Simulation summary

crystal & space group & theory & result \\
\hline
Ba3Fe2NbO9 & P-3m1 & r²SCAN+U & mean Bader basin volume (Ba) 20.5 Å³; mean Bader basin volume (Fe) 7.4 Å³; mean Bader basin volume (Nb) 8.8 Å³; mean Bader basin volume (O) 12.3 Å³ \\
Au$_3$Hf$_2$ & I4/mmm & r²SCAN & absorption of a small sphere in water (400 to 700 nm) 15 μm²/μm³; absorption of a small sphere in water (700 to 1350 nm) 5.4 μm²/μm³ \\